Computed values

Calculations on the gas-phase dissociative electron attachment e⁻ + CoCl2(AsH3) → CoCl(AsH3)⁻ + Cl with ωB97M-V//ωB97X-D3(BJ) (remark: not checked against measurements; a ground state's spin is unsure; spin-contaminated) yield a thermodynamic threshold (T = 0 K) of 3.06 eV. With r²SCAN-D4//ωB97X-D3(BJ), we obtain for the gas-phase ion-pair formation e⁻ + NHCl → NH⁺ + Cl⁻ + e⁻ (remark: not checked against measurements; a ground state's spin is unsure) a thermodynamic threshold (T = 0 K) of 12.83 eV.